Calculated properties

With PBEsol+D3(BJ), we obtain for neutral P on the B site (P_B) in zinc blende boron phosphide (F-43m) (54 atoms per supercell) a calculated largest gap near EF of 0.804 eV and a calculated energy gap between occupied and unoccupied states of 0.000 eV. Experimentally, undoped BP (adamantine, F-43m) has a band gap of 2.0 eV (300 K).
Calculations on a neutral Li vacancy (V_Li) in LiAlSn2O6 (R3) (40 atoms per supercell) with PBE+D3 yield a calculated largest gap near EF of 2.264 eV and a calculated energy gap between occupied and unoccupied states of 0.000 eV.